[r2SCAN+rVV10] GaAs(110) grown on Ba3MgNb2O9(11-20): ideal work of separation (W_sep) = 0.955 J m-2, d_min (film–substrate) = 1.95 Å, dipole-induced potential shift at the interface = 1.63 eV
[r2SCAN+rVV10] TbHg(100) grown on ZnO(10-10), lattice match 2 (remark: this method failed a lab check: work of separation): ideal work of separation (W_sep) = 2.50 J m-2
[r2SCAN+rVV10] Ta2N(10-10) grown on cubic ZnS(110) (remark: this method failed a lab check: work of separation): ideal work of separation (W_sep) = 1.93 J m-2
[r2SCAN+rVV10] Cu(111) grown on PtCoO2(01-12), lattice match 3: ideal work of separation (W_sep) = 2.32 J m-2, d_min (film–substrate) = 1.99 Å, contact potential difference V_CPD = -0.209 eV
[r2SCAN+rVV10] InS(010) grown on Sr2Nb2O7(010): ideal work of separation (W_sep) = 0.571 J m-2, d_min (film–substrate) = 2.27 Å, dipole-induced potential shift at the interface = 1.70 eV
[r2SCAN+rVV10] P63/mmc Lu(0001) on R-3c Al2O3(01-12), fit 2 (remark: this method failed a lab check: work of separation): ideal work of separation (W_sep) = 2.07 J m-2
[r2SCAN+rVV10] F-43m CdSe(110) on Fm-3m PbSe(110), fit 3: ideal work of separation (W_sep) = 0.412 J m-2, d_min (film–substrate) = 2.69 Å, dipole-induced potential shift at the interface = 0.503 eV
[r2SCAN+rVV10] Fm-3m ScS(100) on Fm-3m SrO(100), fit 2 (remark: this method failed a lab check: work of separation): ideal work of separation (W_sep) = 0.604 J m-2
[r2SCAN+rVV10] t-ZrO2(001) grown on CaS(100): ideal work of separation (W_sep) = 0.545 J m-2, d_min (film–substrate) = 2.51 Å, dipole-induced potential shift at the interface = 0.546 eV
[r2SCAN+rVV10] YAlO3(001) grown on La2Zr2O7(110): ideal work of separation (W_sep) = 1.20 J m-2, d_min (film–substrate) = 1.94 Å, dipole-induced potential shift at the interface = 0.379 eV
[r2SCAN+rVV10] TiIr3(110) grown on CdF2(110) (remark: this method failed a lab check: work of separation): ideal work of separation (W_sep) = 2.08 J m-2
[r2SCAN+rVV10] Pt(111) grown on ZnWO4(010) (remark: this method failed a lab check: work of separation): ideal work of separation (W_sep) = 0.844 J m-2
[r2SCAN+rVV10] MgBr2(0001) grown on Sc2Se3(001): ideal work of separation (W_sep) = 0.199 J m-2, d_min (film–substrate) = 3.40 Å, dipole-induced potential shift at the interface = -0.400 eV
[r2SCAN+rVV10] TaN-terminated Ta2N(10−11) with an Os(0001) overlayer: separation work = 3.59 J m-2, work of adhesion (capped at twice the metal surface energy) = 3.59 J m-2, wetting angle = 90.8 deg, vertical distance across the interface = 2.09 Å
[r2SCAN+rVV10] Al(110) grown on Zn2SiO4(21-31) (remark: this method failed a lab check: work of separation): ideal work of separation (W_sep) = 1.70 J m-2
[r2SCAN+rVV10] cubic ZnS(110) grown on BiGaO3(001), lattice match 2: ideal work of separation (W_sep) = 0.927 J m-2, d_min (film–substrate) = 1.97 Å, dipole-induced potential shift at the interface = 0.433 eV